r2SCAN with HSE06 band edges gives Ti incorporated on the Nb sublattice in orthorhombic Cu₃NbSe₂S₂ (space group Cmm2) a (0/-1) level relative to the valence band maximum of 0.23 eV and a (0/-1) level's depth below the conduction band minimum of 2.09 eV.